Calculated properties

With r2SCAN+rVV10, we obtain for the reaction Cl* + SiMe3* → SiMe3Cl (ligand's removal by a reducing agent's fragment; following SiMe3Cl → SiMe3* + Cl*; the grafted Si is bonded to three Ta of the surface) on uncovered Ta(110) surface (1.23 nm² simulation cell) a Bader charge of the reacting Si atom at the transition state of 2.65 e and a Bader charge of the reacting Cl atom at the transition state of -0.83 e.

Calculations on the etch step H(g) → H (on the site's own Si), with the surface's N-Si parted (the first reaction of H• near the Si-N back bond (to *NH) of (*N)2(*NH)SiF) on F/NH-terminated β-Si<sub>3</sub>N<sub>4</sub>(0001) (6.0 F/nm², 6.0 NH/nm²) (lateral cell size: 1.50 nm²) with r2SCAN+rVV10 (remark: the saddle may be that of another motion; charges from the smooth valence density) yield a Bader charge of the reacting Si atom at the transition state of 3.06 e and a Bader charge of the reacting H atom at the transition state of -0.67 e.